[PBEsol] KYF₄ in R3̄m, -3.6% axial strain in the [112̄0] direction: theoretical bandgap = 7.22 eV
[PBEsol] AlGaN2 in P3m1: Debye temperature derived from elastic moduli = 727.8 K